{"formula": "H/Si(100)-(2×1) at one H per dimer atom", "case": "Si3H8 adsorbed, surface cell area 1.18 nm²", "xc": "optB88-vdW//r2SCAN+rVV10", "remark": "not checked against measurements", "ΔE_ads for the molecularly adsorbed state (negative = stable) [eV]": -0.59}
{"formula": "bare Cu(111) slab", "case": "HfI4 adsorbed, surface cell area 0.88 nm²", "xc": "rev-vdW-DF2//r2SCAN+rVV10", "remark": "this method missed its lab check on desorption", "ΔE_ads for the molecularly adsorbed state (negative = stable) [eV]": -2.14}
{"formula": "bare W(110)", "case": "H2 adsorbed on a full inhibitor layer of methanesulfonic acid (bound by MeSO3H → CH3SO3* + ½ H2; 6.1 per nm²), 1.48 nm² cell", "xc": "r2SCAN+rVV10", "remark": "this method missed its lab check on layers' densities and losses", "ΔE_ads for the molecularly adsorbed state (negative = stable) [eV]": -0.08}
{"formula": "a-SiO2 with a surface OH coverage of 4.1 per nm²", "case": "RuO4 adsorbed on a full inhibitor layer of trimethoxy(propyl)silane (bound by Si(nPr)(OMe)3 + H* → SiC5H13O2* + CH4O; 2.8 per nm²), less one molecule per cell,, surface cell area 1.45 nm²", "xc": "HSE06-D3(BJ)//r2SCAN+rVV10", "remark": "not checked against measurements; one patch of a glass that a learned potential made; the slab has a lower form", "ΔE_ads for the molecularly adsorbed state (negative = stable) [eV]": -0.69}
{"formula": "a-Si3N4 surface bearing 4.3 NH2 groups and 4.3 NH groups per nm²", "case": "tetrakis(dimethylamido)hafnium adsorbed, surface cell area 1.16 nm²", "xc": "optB88-vdW//r2SCAN+rVV10", "remark": "not checked against measurements; one patch of a glass that a learned potential made; the adsorbed molecule has a nearly broken bond; the slab has a lower form", "ΔE_ads for the molecularly adsorbed state (negative = stable) [eV]": -1.29}
{"formula": "a-HfO2 with a surface OH coverage of 6.7 per nm²", "case": "H2O adsorbed on a full inhibitor layer of hexafluoroacetylacetone (enol) (bound by Hhfac + OH* → C5HO2F6* + H2O; 2.5 per nm²), surface cell area 1.19 nm²", "xc": "r2SCAN+rVV10", "remark": "this method missed its lab check on layers' densities and losses; one patch of a glass that a learned potential made", "ΔE_ads for the molecularly adsorbed state (negative = stable) [eV]": -0.91}
{"formula": "a-Al2O3 with a surface OH coverage of 7.2 per nm²", "case": "MoCl5 adsorbed on a full inhibitor layer of ethanethiol (bound by EtSH + OH* → C2H5S* + H2O; 4.5 per nm²), surface cell area 1.11 nm²", "xc": "HSE06-D3(BJ)//r2SCAN+rVV10", "remark": "not checked against measurements; one patch of a glass that a learned potential made; the slab has a lower form", "ΔE_ads for the molecularly adsorbed state (negative = stable) [eV]": -1.31}
{"formula": "bare Mo(110) slab", "case": "Mo(CO)6 adsorbed on a full inhibitor layer of butanal (bound by butanal → C4H7O* + ½ H2; 5.9 per nm²), less one molecule per cell,, surface cell area 1.54 nm²", "xc": "r2SCAN+rVV10", "remark": "not checked against measurements", "ΔE_ads for the molecularly adsorbed state (negative = stable) [eV]": -0.44}
{"formula": "native copper oxide modeled as Cu2O(100) with 5.6 bridging OH nm⁻²", "case": "HfCl4 adsorbed on a full inhibitor layer of butanethiol (bound by BuSH + OH* → C4H9S* + H2O; 5.6 per nm²), surface cell area 1.43 nm²", "xc": "HSE06-D3(BJ)//r2SCAN+rVV10", "remark": "not checked against measurements", "ΔE_ads for the molecularly adsorbed state (negative = stable) [eV]": -0.39}
{"formula": "hydroxylated monoclinic ZrO2 (-111) surface with a bridging OH density of 4.5 nm⁻²", "case": "H2 adsorbed on a full inhibitor layer of (dimethylamino)trimethylsilane (bound by SiMe3(NMe2) + H* → SiC3H9* + C2H7N; 3.0 per nm²), surface cell area 1.33 nm²", "xc": "optB88-vdW//r2SCAN+rVV10", "remark": "r2SCAN+rVV10 missed its lab check on layers' densities and losses", "ΔE_ads for the molecularly adsorbed state (negative = stable) [eV]": -0.06}
{"formula": "pristine TiN(100)", "case": "hexanethiol adsorbed, surface cell area 1.16 nm²", "xc": "rev-vdW-DF2//r2SCAN+rVV10", "remark": "not checked against measurements; crowded by its periodic images", "ΔE_ads for the molecularly adsorbed state (negative = stable) [eV]": -1.12}
{"formula": "bare Ru(0001)", "case": "dichlorobis(cyclopentadienyl)hafnium adsorbed on a full inhibitor layer of acetic acid (bound by AcOH → C2H3O2* + ½ H2; 7.6 per nm²), 1.57 nm² cell", "xc": "r2SCAN+rVV10", "remark": "not checked against measurements", "ΔE_ads for the molecularly adsorbed state (negative = stable) [eV]": -0.47}
{"formula": "clean TiSi2(001) with the C54 structure", "case": "MoO2Cl2 adsorbed on a full inhibitor layer of butanethiol (bound by BuSH → C4H9S* + H*; 5.1 per nm²), less one molecule per cell,, surface cell area 1.57 nm²", "xc": "r2SCAN+rVV10", "remark": "not checked against measurements; the slab has a lower form", "ΔE_ads for the molecularly adsorbed state (negative = stable) [eV]": -2.12}
{"formula": "a-Ta2O5 with a surface OH coverage of 4.7 per nm²", "case": "tetrakis(dimethylamido)hafnium adsorbed on a full inhibitor layer of aniline (bound by aniline + OH* → C6H6N* + H2O; 3.9 per nm²), surface cell area 1.27 nm²", "xc": "rev-vdW-DF2//r2SCAN+rVV10", "remark": "not checked against measurements; one patch of a glass that a learned potential made; the slab has a lower form", "ΔE_ads for the molecularly adsorbed state (negative = stable) [eV]": -0.66}
{"formula": "bare Co(0001) slab", "case": "acetylacetone (enol) adsorbed, surface cell area 0.84 nm²", "xc": "optB88-vdW//r2SCAN+rVV10", "remark": "not checked against measurements", "ΔE_ads for the molecularly adsorbed state (negative = stable) [eV]": -1.00}
{"formula": "bare Pt(111) slab", "case": "MoCl5 adsorbed on a full inhibitor layer of aniline (bound by aniline → aniline*; 1.8 per nm²), less one molecule per cell,, surface cell area 1.67 nm²", "xc": "rev-vdW-DF2//r2SCAN+rVV10", "remark": "not checked against measurements", "ΔE_ads for the molecularly adsorbed state (negative = stable) [eV]": -2.96}
{"formula": "a-TiO2 with a surface OH coverage of 4.1 per nm²", "case": "dichlorobis(cyclopentadienyl)hafnium adsorbed, surface cell area 1.46 nm²", "xc": "optB88-vdW//r2SCAN+rVV10", "remark": "not checked against measurements; one patch of a glass that a learned potential made", "ΔE_ads for the molecularly adsorbed state (negative = stable) [eV]": -1.49}
{"formula": "hydroxylated (0001) surface of wurtzite ZnO with 5.6 bridging OH groups per nm²", "case": "MoO2Cl2 adsorbed, surface cell area 1.08 nm²", "xc": "ωB97M-V//r2SCAN+rVV10", "remark": "not checked against measurements; includes a rearrangement of the surface; the polar slab has an unscreened field", "ΔE_ads for the molecularly adsorbed state (negative = stable) [eV]": -3.55}